{"compound": "tetragonal ordered ZnSn0.5Ge0.5As2", "space_group": "I-4, no. 82", "method": "hybrid DFT (HSE06)", "computed E_g (direct) [eV]": 0.95}
{"compound": "K2WO4", "space_group": "C2/m", "method": "hybrid DFT (HSE06)", "computed E_g (direct) [eV]": 6.50}
{"compound": "tetragonal MgBeSi2P4", "space_group": "I-4, no. 82", "method": "DFT (r2SCAN)", "computed E_g (direct) [eV]": 1.57}
{"compound": "In2Ge2O7", "space_group": "Fd-3m", "method": "hybrid DFT (HSE06)", "computed E_g (direct) [eV]": 3.12, "experiment": "In2Ge2O7 (C2/m): band gap 4.43 eV"}